DFT results

## Ag2ZnGeSe4 (space group I-4), As substituting for Se, 1 in 16
mBEEF results
total spin magnetic moment of the cell: 1 μ_B
max. atomic spin moment m_s: 0.249 μ_B

## UCu2P2O10 (space group C2/m), N substituting for O (site 4 of 4), 1 in 20
vdW-DF2 results
total spin magnetic moment of the cell: 1.001 μ_B
max. atomic spin moment m_s: 0.620 μ_B

## UNiGa₅ (space group P4/mmm), neutral nickel-on-gallium antisite defect (12-fold site), 28-atom supercell
BEEF-vdW results
remark: not the ground state; doubtful
total spin magnetic moment of the cell: 6.522 μ_B

## NaLaHf₂O₆ (space group Imm2), neutral fluorine interstitial, 30-atom supercell
r²SCAN results
total spin magnetic moment of the cell: 1 μ_B
max. atomic spin moment m_s: 0.512 μ_B

## ScRhZn₄ (space group F4̄3m), niobium replacing scandium, substitution level 1/4
r²SCAN+D3(BJ)-ATM results
total spin magnetic moment of the cell: 2 μ_B
max. atomic spin moment m_s: 1.184 μ_B

## K₂Mg₂AsBi (space group P4mm), copper replacing magnesium, substitution level 1/8
WC results
remark: doubtful
total spin magnetic moment of the cell: 0.002 μ_B
max. atomic spin moment m_s: 0.000 μ_B

## SrSeO3 (space group Pnma), Sb substituting for Se, 12.5% Sb
r²SCAN+rVV10 results
total spin magnetic moment of the cell: 1 μ_B
max. atomic spin moment m_s: 0.218 μ_B

## HBiSe₂O₆ (space group Cmc2₁), neutral bismuth-on-selenium antisite defect (site 2 of 2), 60-atom supercell
rVV10 results
total spin magnetic moment of the cell: 1 μ_B
max. atomic spin moment m_s: 0.144 μ_B

## keatite (SiO₂), palladium replacing silicon (site 1 of 2), substitution level 1/12
TM results
total spin magnetic moment of the cell: 2 μ_B
max. atomic spin moment m_s: 0.826 μ_B

## bixbyite In₂O₃ (space group Ia3̄), ruthenium replacing indium (site 1 of 2), substitution level 1/16
GGA-PBEsol results
total spin magnetic moment of the cell: 1.074 μ_B
max. atomic spin moment m_s: 0.790 μ_B

## RuAl₂ (space group Fddd), vanadium replacing ruthenium, substitution level 1/8
r²SCAN results
total spin magnetic moment of the cell: 2.969 μ_B
max. atomic spin moment m_s: 2.099 μ_B

## Cd₃ZnS₄ (space group Cc), neutral vacancy on the zinc sublattice, 32-atom supercell
r²SCAN results
remark: doubtful: the moment doesn't fit the electron count, so bands are partly filled on this k-mesh
total spin magnetic moment of the cell: 1.769 μ_B
max. atomic spin moment m_s: 0.273 μ_B

## fergusonite GdTaO₄ (space group C2/c), europium replacing gadolinium, substitution level 1/4
PBEsol+U+SOC results
remark: doubtful
total spin magnetic moment of the cell: 26.82 μ_B
max. atomic spin moment m_s: 6.807 μ_B
largest magnitude of the atomic orbital moment μ_L: 1.507 μ_B

## MnAu₂Ga (space group Fm3̄m), germanium replacing gallium, substitution level 1/8
r²SCAN+rVV10 results
remark: doubtful
total spin magnetic moment of the cell: 33.73 μ_B

## RbAlC₂O₆ (space group R3̄), neutral vacancy on the rubidium sublattice, 40-atom supercell
GGA-PBEsol results
total spin magnetic moment of the cell: 1 μ_B
max. atomic spin moment m_s: 0.043 μ_B

## beta-TeO₃, gold replacing tellurium, Au doping level: 12.5%
vdW-DF-cx results
remark: doubtful
total spin magnetic moment of the cell: 0.411 μ_B
max. atomic spin moment m_s: 0.046 μ_B